According to DFT-PBEsol, Fe1 Ti1 (Pm-3m) (partner: Cu(001)) has a PBEsol work of adhesion W_ad of the interface with Cu(001) of 3.52 J/m2, a W_ad/W_coh with Cu(001) (PBEsol) of 0.96 and a PBEsol-calculated excess energy per unit area of the interface with Cu(001) of 1.42 J/m2.